According to LDA on r2SCAN+rVV10 geometries, a (010) slab in vacuum with 10 cation layers cleaved from bulk θ-Al$_2$O$_3$ (space group C2/m) (orientation given for a 11.8 × 2.9 × 5.6 Å bulk cell, each surface carrying 6 adsorbed H$_2$O per 64 Å²) (remark: not checked against measurements; sensitive to the arrangement of H) has an abs. face-to-face vacuum-level offset of 0.00 eV.